Crystal  Symmetry  Case  Method  Remark  Substitutional energy [eV]
tetragonal Hf<sub>2</sub>Ge  I4/mcm  Ca substitutional on Hf, 1-in-16 replacement  MACE-MPA-0 (machine-learned potential)  -  1.75
AlZr<sub>3</sub>C<sub>2</sub> MAX phase  -  Sn substitutional on Al, 1-in-6 replacement  SevenNet-l3i5 (machine-learned potential)  -  -0.56
stannite ZnCu<sub>2</sub>SiSe<sub>4</sub>  -  In substitutional on Zn, 1-in-4 replacement  rMS-RPBEl  -  1.16
tetragonal Al<sub>4</sub>Au<sub>2</sub>YSi  P4/nmm  Cu substitutional on Au (5-fold site), 1-in-8 replacement  HSE06 hybrid DFT  -  0.84
triclinic BiAs<sub>2</sub>S<sub>4</sub>  P1  Ge substitutional on Bi (site 1 of 2), 1-in-4 replacement  HSE06 hybrid DFT  doubtful: it includes the strain energy of another functional's geometry  0.52
trigonal ZrHfCN  P3m1  Mo substitutional on Hf (next to 6 C), 1-in-8 replacement  PET-OMAD-S (machine-learned potential)  -  1.07
stannite-type SnCdCu<sub>2</sub>Se<sub>4</sub>  -  As substitutional on Se, 1-in-16 replacement  rev-vdW-DF2  doubtful: it includes the strain energy of another functional's geometry  0.92
Mg12In3Ga  P4/mmm  Zn substituting for Mg (site 4 of 5), 1 in 48  r2SCAN meta-GGA  -  0.22
trigonal Al<sub>4</sub>Ga<sub>4</sub>Te<sub>3</sub>Se<sub>5</sub>  P3m1  Cl substitutional on Se (site 2 of 5), 1-in-20 replacement  r²SCAN+D4  doubtful: it includes the strain energy of another functional's geometry  0.76
bridgmanite (MgSiO3)  Pnma  Bi substituting for Mg, 1 in 8  HSE06 hybrid DFT  -  10.06
In3AlAs2Sb2  Pmm2  Si substituting for As (next to 4 In), 1 in 8  HSE06 hybrid DFT  doubtful: it includes the strain energy of another functional's geometry  1.74
cubic HfK<sub>2</sub>TeO<sub>6</sub>  Fm-3m  Nb substitutional on Hf, 1-in-4 replacement  AM05  doubtful: it includes the strain energy of another functional's geometry  2.65
cubic BAs  -  Au substitutional on B, 1-in-27 replacement  WC  doubtful: it includes the strain energy of another functional's geometry  3.21
tetragonal AuPt<sub>9</sub>V<sub>2</sub>  P4/mmm  Co substitutional on Pt (site 4 of 4), 1-in-18 replacement  GGA-PBEsol  -  0.31
orthorhombic Na<sub>4</sub>KI<sub>5</sub>  Immm  Sr substitutional on K, 1-in-5 replacement  PET-OMAD-S (machine-learned potential)  -  -1.23
hexagonal Ti<sub>2</sub>PSb  P6<sub>3</sub>/mmc  Sn substitutional on Sb, 1-in-8 replacement  PBEsol+SOC  -  0.71
InGaAlP3  Pm  Sb substituting for Ga (site 1 of 2), 1 in 4  LAK  doubtful: it includes the strain energy of another functional's geometry  3.01
monoclinic Al<sub>6</sub>AuPd<sub>5</sub>  P2/m  Ag substitutional on Pd (site 2 of 3), 1-in-20 replacement  HSE06 hybrid DFT  -  1.99
tetragonal Co<sub>3</sub>Fe<sub>2</sub>  I4/mmm  Ni substitutional on Co (8-fold site), 1-in-15 replacement  HSE06 hybrid DFT  doubtful: it includes the strain energy of another functional's geometry  0.35
tetragonal IrCoSi<sub>4</sub>  P4/mmm  Pt substitutional on Ir, 1-in-4 replacement  r2SCAN meta-GGA  -  0.04
trigonal RhCrAs  P31m  vanadium substitutional on Cr, 1-in-9 replacement  r2SCAN meta-GGA  not the ground state  -0.18
W  Pm-3n  La substituting for W (14-fold site), 1 in 32  HSE06 hybrid DFT  doubtful  5.28
tetragonal Ag<sub>4</sub>SSe  P4mm  Pb substitutional on Ag, 1-in-16 replacement  r²SCAN+rVV10  -  0.37
cubic ScF<sub>3</sub>  -  Cl substitutional on F, 1-in-24 replacement  vdW-DF2  -  2.48